Simulation summary

Within GFN1-xTB (tight binding), GeSi5C6 in P3m1, trigonal is found to have an average volume per atom of 11 Å^3/atom.